Computed values

Mn2NbSe6 (C2/m)
functional: r²SCAN+rVV10
magnitude of the Nb quadrupole coupling constant: 47.2 MHz
highest ν_NQR(Nb): 7.47 MHz

Ag4Al3 (C2/m, #12)
functional: r2SCAN
average QTAIM atomic volume of Ag: 19.5 Å³
average QTAIM atomic volume of Al: 12.3 Å³

3R-TaS2 (R3m, #160)
functional: r²SCAN+rVV10
average QTAIM charge of Ta: 1.86 e
average QTAIM charge of S: -0.93 e

CsCoZrSe3 (P21/m, #11)
functional: r²SCAN+rVV10
electron effective mass along [010]: 0.31 m₀
mn* at 20° to the bc-plane normal: 1.1 m₀
electron m* at 20° relative to the c axis: 3.6 m₀